Computed values

- tetragonal BaMg4Si3 in P4/mmm, Ge-on-Si substitution (Ge_Si) (9-fold site), 8.33% Ge doping: DFT-LDA density of states within about 0.4 eV of the Fermi level 0.187 states/eV per atom